DFT results

Task: estimate the r2SCAN result for Al7PSb6 (space group No. 119).
Answer: formation energy -0.30 eV/atom

Task: estimate the r2SCAN result for Be2SnPbAs4 (space group No. 82).
Answer: formation energy -0.19 eV/atom

Task: estimate the HSE06 result for BaRhIrSn2 (space group No. 119).
Answer: formation energy -0.62 eV/atom

Q: What does LDA give for TaGe2 (space group No. 180)?
A: The formation energy is -0.33 eV/atom.